Computed values

r2SCAN+rVV10+SOC run on LaAuZn₂Ga (space group I4mm) finished: cell volume per atom = 19.8 Å³/atom
GGA-PBEsol run on InBN₂ (space group P4̄m2), pressure: 3 GPa finished: cell volume per atom = 9.7 Å³/atom
LDA run on RbK₂Cu₃As₂ (space group R3̄m) finished: cell volume per atom = 22.8 Å³/atom
HSE06+D3(BJ) run on GaAsSiSe (space group P3m1) finished: cell volume per atom = 22.5 Å³/atom
HSE06 run on Ti₈Pd (space group I4/mmm) finished: cell volume per atom = 16.6 Å³/atom
MACE-MPA-0 (machine-learned potential) run on Mo3Ag (space group Immm) finished: cell volume per atom = 16.2 Å³/atom
r²SCAN run on NbV3Pt6Zn2 (space group I4mm) finished: cell volume per atom = 14.4 Å³/atom
GAM run on LiK₃S₂ (space group P4̄m2) finished: cell volume per atom = 31.0 Å³/atom
r²SCAN run on CaScS₂ (space group R3̄m) finished: cell volume per atom = 20.0 Å³/atom
r2SCAN+rVV10 run on Cu₂SnS₂Se (space group Cmc2₁) finished: cell volume per atom = 20.7 Å³/atom
HSE06 run on HfNb₂C₃ (space group P3̄m1) finished: cell volume per atom = 13.5 Å³/atom
LDA run on VS₂ (space group P6₃mc) (remark: not the ground state; doubtful) finished: cell volume per atom = 15.8 Å³/atom